{"compound": "Mo3CH2", "space_group": "Immm", "method": "DFT (r2SCAN)", "net spin moment [μB per atom]": 0.00}
{"compound": "As2InSe6", "space_group": "C2/c", "method": "r2SCAN+rVV10", "net spin moment [μB per atom]": 0.00}